First-principles data

Formula; Space group; Method; Remark; Energy of mixing from Ag2B2SSe3 and Ag2B2TeSe3 in the P1 structure [meV/atom]
Ag4B4TeSSe6; #1; LDA; doubtful: it includes the strain energy of another functional's geometry; -2.531